We ran r2SCAN meta-GGA on IrGa2Al (space group Cmcm) and found that its ρλ along the worst axis is 22.3 ×10⁻¹⁶ Ω m².
We ran r2SCAN meta-GGA on zircon-type CeSiO4 and found that its B/G ratio is 2.71, its speed of longitudinal sound waves is 7.03 km/s, its shear wave velocity is 3.49 km/s, its average acoustic velocity is 3.92 km/s, its Debye temperature T_D is 500 K and its glass limit of κ_lat is 1.4 W/(m K).
When C6H18FeHgN4S5Sb2 (space group P-1) is calculated with r2SCAN+rVV10 shifted to the HSE06 gap, the principal refractive index at 589 nm (61° from a) is 2.11, the n at 589 nm along the indicatrix axis 26° from the crystallographic c axis is 2.15 and the principal refractive index at 589 nm (42° from a) is 2.31.
We ran r2SCAN meta-GGA on Zr2Mn2C3 (space group C2/m) (remark: metallic, and in good metals electrons carry most of the heat) and found that its B/G ratio is 1.22, its speed of longitudinal sound waves is 7.11 km/s, its shear wave velocity is 4.46 km/s, its average acoustic velocity is 4.91 km/s, its Debye temperature T_D is 633 K and its glass limit of κ_lat is 1.7 W/(m K).
When YCu4P2 (space group P42/mnm) is calculated with r2SCAN meta-GGA, the elastic modulus c11 is 194 GPa, the elastic modulus c12 is 118 GPa, the elastic modulus c13 is 82.7 GPa, the elastic modulus c33 is 236 GPa, the elastic modulus c44 is 63.5 GPa and the elastic modulus c66 is 76.1 GPa.
We ran r2SCAN meta-GGA on ScTaNb4 (space group P-1) and found that its mean atoms-in-molecules (AIM) basin volume for Sc is 11.8 Å³, its mean atoms-in-molecules (AIM) basin volume for Ta is 20.7 Å³ and its mean atoms-in-molecules (AIM) basin volume for Nb is 20.1 Å³.
We ran r2SCAN meta-GGA on W2Ir3B5 (space group Imm2) and found that its ε″ (interband, 3 eV) is 21 and its ε″ (interband, 5 eV) is 12.
We ran r2SCAN shifted to the HSE06 gap on K2SrPa2O7 (space group I4/mmm) and found that its n_⊥c (λ = 589 nm) is 1.84 and its refractive index along the c axis at 589 nm is 1.90.
When Ra2YV3O8 (space group Cmmm) is calculated with r2SCAN+U shifted to the HSE06 gap, the refractive index in the long-wavelength limit is 2.23, the high-frequency dielectric constant ε_∞ is 4.99, the RI at 589 nm is 2.31, the long-wavelength refractive-index anisotropy is 0.079, the refractive-index anisotropy at 589 nm is 0.044 and the energy at which direct absorption first reaches 1 per micrometre is 1.27 eV.
When Y2AuAl2 (space group C2/m) is calculated with r2SCAN meta-GGA, the ΔH_f is -0.71 eV per atom.
When Cu2Zn(SO3)2·2H2O (space group P21/c) is calculated with r2SCAN meta-GGA, the hole band mass in a direction inclined at 7° to [100] is 7.2 mₑ, the m_h* along b is 22 mₑ and the hole effective mass at 7° from the normal to the ab plane is 47 mₑ.
When YbMn4Cm3O12 (space group Pm) is calculated with r2SCAN+U, the minimum Mn–O interatomic distance is 1.92 Å, the minimum Yb–O interatomic distance is 2.26 Å and the shortest Cm–O bond length is 2.33 Å.